Computed values

cubic SnAlV6 (Pm-3, cubic) was studied in OFR2, where its density of electronic states g(E) within roughly 0.4 eV on either side of the Fermi level equals 1.253 states/eV per atom, its spin polarisation near the Fermi level equals -15.84 % and its highest spin moment of any atom equals 0.324 μB.
The (100) face of orthorhombic Cu2La2O5 (Pbam, orthorhombic) (film thickness 10.8 Å) was studied in vdW-DF3-opt1, where its density of electronic states g(E) within roughly 0.2 eV on either side of the Fermi level equals 0.371 states/eV per atom.
Within HSE12s, a (100) film of CdBa2B2O6 (roughly 8 Å in thickness, outermost Ba sites occupied by Sr) is found to have an E_vac − E_VBM of 6.0 eV.
The (001) face of orthorhombic SnZr2La (Cmcm, orthorhombic) (film thickness 8.8 Å) was studied in HSE06, where its WF equals 3.3 eV.